Calculated properties

Cu$_{2}$HfTeS$_{2}$ [C2/m] was studied in r2SCAN, where its mass that the first step gives off as S equals 4.3 %.

Within r²SCAN+rVV10, Ca2Y2S5 [Amm2] is found to have a mass that the first step gives off as S of 3.4 %.

Within r²SCAN+rVV10, RbCuZrS$_{3}$ [P2$_{1}$/m] is found to have a mass that the first step gives off as S of 7.1 %.

Within r2SCAN, LuAcS$_{3}$ [Cmcm] is found to have a mass that the first step gives off as S of 5.1 %.

K$_{2}$NbS$_{3}$ [C2/m] was studied in r2SCAN, where its mass that the first step gives off as S equals 6.0 %.

Within r²SCAN+rVV10, BaSr2TiS5 [I4/mcm] is found to have a mass that the first step gives off as S of 2.8 %.

Within r²SCAN+rVV10, Rb$_{2}$Ac$_{3}$AsS$_{4}$ [P6$_{3}$/mmc] is found to have a mass that the first step gives off as S of 1.5 %.

Rb$_{2}$HfS$_{3}$ [P6$_{3}$/mcm] was studied in r²SCAN+rVV10, where its mass that the first step gives off as S equals 3.6 %.

Ba$_{2}$P$_{2}$PoS$_{5}$ [P-1] was studied in r²SCAN+rVV10, where its mass that the first step gives off as S equals 15.9 %.

BaSnS$_{2}$ [Cc] was studied in r²SCAN+rVV10, where its mass that the first step gives off as S equals 10.0 %.

Y$_{2}$Mg$_{2}$S$_{5}$ [Cmcm] was studied in r²SCAN+rVV10, where its mass that the first step gives off as S equals 3.7 %.

Within r2SCAN, La2ZrS5 [Pbam] is found to have a mass that the first step gives off as S of 6.1 %.